MnNi2Zn(110) surface (Fm-3m), 8.0 Å thin film by HISS => E_vac − EF 4.23 eV
LaFI2, Ba substituting for La in a sheet, 1 in 9 by optB88-vdW => E_vac − EF 6.53 eV
Pt2PdGe4(11-20) surface (R-3m), 6.0 Å thin film by r²SCAN => E_vac − EF 4.72 eV
YPd3Au4(100) surface (I4/mmm), 4.1 Å thin film by HSE => E_vac − EF 4.54 eV
PdAg(11-20) surface (P-6m2), 8.4 Å thin film by GGA-PBEsol => E_vac − EF 4.66 eV
Hf2RuAu6 (C2/m), (100) surface, 12.0 Å film by HLE17 => E_vac − EF 4.94 eV
NiAu4Zn3(110) surface (P4/mmm), 11.1 Å thin film by AM05 => E_vac − EF 4.81 eV
Au5Zn2Al2 (C2/m), (001) surface, 10.4 Å film by HSE12s => E_vac − EF 4.47 eV
TiIn(110) surface (Pmma), 10.2 Å thin film by HSE => E_vac − EF 3.91 eV
Y6Al2N(111) surface (Fm-3m), 5.5 Å thin film by GGA-PBEsol => E_vac − EF 3.65 eV
BaMgAu2Zn2(10-10) surface (P-3m1), 7.8 Å thin film by HSE => E_vac − EF 2.77 eV
Co2Ag2Cu, (001) thin film, approximately 11 Å thick, indexed in the unit cell of the ordered structure by GGA-PBEsol => E_vac − EF 4.50 eV
MgHfBi, (100) thin film, thickness ≈ 11 Å, indexed as {110} in the underlying tetragonal cell, Cd substituted for the outermost Mg by HISS => E_vac − EF 4.17 eV
FeRh3Al2 (P4/mmm), (101) surface, 8.4 Å film by r²SCAN => E_vac − EF 4.13 eV
ZrPo(10-10) surface (P6_3/mmc), 13.0 Å thin film by GGA-PBEsol => E_vac − EF 3.59 eV
BaZn2Al5(100) surface (Immm), 8.5 Å thin film by GAM => E_vac − EF 3.56 eV
EuTl3(111) surface (Pm-3m), 8.2 Å thin film by EV93 => E_vac − EF 2.86 eV
ThCd2 (P6/mmm), (10-11) surface, 8.0 Å film by r2SCAN+SOC => E_vac − EF 3.59 eV
ZrTiZnGa(100) surface (I-4m2), 4.1 Å thin film by GGA-PBEsol => E_vac − EF 3.77 eV
Ti3MoNi2(110) surface (P4/mmm), 4.4 Å thin film by SG4 => E_vac − EF 4.13 eV
VCr3(110) surface (Cmcm), 9.3 Å thin film by GGA-PBEsol => E_vac − EF 4.04 eV
Ti3Zn2O, (001) thin film, approximately 8 Å thick, indexed in the unit cell of the ordered structure by TASK => E_vac − EF 3.23 eV
W2MoN3(11-20) surface (P-6m2), 8.5 Å thin film by GGA-PBEsol => E_vac − EF 4.51 eV
SrZn, (001) thin film, ~12 Å thick, outermost Zn replaced by Hg by HSE => E_vac − EF 2.79 eV
Hf6C3N2O(100) surface (C2/m), 13.7 Å thin film by r²SCAN => E_vac − EF 2.42 eV
Ba2SrCa (P4mm), (110) surface, 13.5 Å film by HSE => E_vac − EF 2.54 eV
W2Cr (Cmcm), (001) surface, 10.9 Å film by GGA-PBEsol => E_vac − EF 4.87 eV
TaRuCu2(100) surface (I4/mmm), 3.6 Å thin film by GGA-PBEsol => E_vac − EF 4.33 eV
MnCu4In(10-10) surface (P6_3mc), 8.4 Å thin film by r²SCAN => E_vac − EF 4.41 eV
Zr3C2N (P-3m1), (10-10) surface, 8.5 Å film by GGA-PBEsol => E_vac − EF 4.03 eV
samarium oxide fluoride(0001) surface (R-3m), 6.4 Å thin film by r²SCAN => E_vac − EF 4.98 eV
CaAuInGa(100) surface (C2/m), 10.4 Å thin film by GGA-PBEsol => E_vac − EF 3.20 eV